DFT results

Crystal  Symmetry  Functional  Theoretical onset–gap separation (E_onset − E_gap) [eV]  Threshold energy for direct absorption of 10 per micrometer [eV]  Linear absorption coefficient (direct transitions, 589 nm) [per μm]  Ideal PCE at 0.5 μm absorber thickness (direct transitions only) [%]
AlScSe3  Pnma, no. 62  r2SCAN+rVV10 shifted to the HSE06 gap  0.23  3.00  0.00  6.0